First-principles data

Crystal, Space group, Method, Result
BGa₂As₂Sb, P3m1, PET-OMat-S (machine-learned potential), Voigt–Reuss–Hill shear modulus 45.36 GPa; Young's modulus (Voigt–Reuss–Hill average) 111.3 GPa; single-crystal elastic constant C11 134.1 GPa; single-crystal elastic constant C12 36.34 GPa; single-crystal elastic constant C13 30.06 GPa; single-crystal elastic constant C33 150.7 GPa
Y3Mg, Pm-3m, DFT-PBEsol, volume 28.8 Å3/atom